Simulation summary

| crystal | symmetry | case | functional | result |
|---|---|---|---|---|
| La<sub>3</sub>RhAu | - | (110)-cut slab, about 12 Å thick (on the ordered crystal's own axes), with Y for the outermost La | PBEsol | work function φ 3.1 eV |
| Zr2PtGe2 | C2/m | - | r2SCAN+SOC | density of states within about 0.4 eV of the Fermi energy 0.432 states/eV per atom |
| BaAuIn2Ge | I4mm | neutral In vacancy, 25-atom cell | r2SCAN | mean outward relaxation of the nearest neighbours around the defect 0.135 Å; largest host-atom relaxation distance 0.192 Å |
| HfZr<sub>2</sub>Se<sub>3</sub>Te<sub>3</sub> | P3m1 | bismuth substitutional on tellurium (site 3 of 3), 1 in 12 | HSE06+D3(BJ) | density of states within about 0.4 eV of the Fermi energy 0.204 states/eV per atom |